DFT results

δ-TiH2 (Fm-3m) | WC | density of states within about 0.2 eV of the Fermi level: 0.583 states/eV per atom | mean Fermi velocity: 1.900 10⁵ m/s
cubic AlIr (Pm-3m), in the unit cell of CoAl | r2SCAN | density of states within about 0.2 eV of the Fermi level: 0.137 states/eV per atom
hafnium indium carbide MAX phase (P63/mmc) | revPBE | density of states within about 0.2 eV of the Fermi level: 0.251 states/eV per atom
alpha-MnAs (P63/mmc) | AM05 | density of states within about 0.2 eV of the Fermi level: 0.742 states/eV per atom | mean Fermi velocity: 3.279 10⁵ m/s | spin polarisation near the Fermi level: -16.38 % | largest spin moment on one atom: 2.439 μB [experiment: ordered moment = 3.5 μB (NiAs type, powder, for Mn, 130 K, magnetic form factor extrapolated to zero scattering vector, neutron diffraction)]